{"formula": "CoNiAl2", "sg": "P4/mmm, No. 123", "xc": "PET-OMat-S (machine-learned potential)", "V/N [A^3/atom]": 12}
{"formula": "WSnTe4", "sg": "Imma, No. 74", "xc": "PBEsol", "K0 [GPa]": 22}
{"formula": "Mg4ZnO5", "sg": "C2/m", "case": "neutral Zn-on-Mg antisite (site 2 of 2), 30-atom cell", "xc": "PBEsol", "calculated max. energy gap near EF [eV]": 3.196, "calculated occupied-unoccupied gap [eV]": 3.196}
{"formula": "LiAgTe", "sg": "F-43m, No. 216", "case": "(110)-oriented surface, 6.9 Å thick film", "xc": "PBE", "E_vac − E_VBM [eV]": 4.3}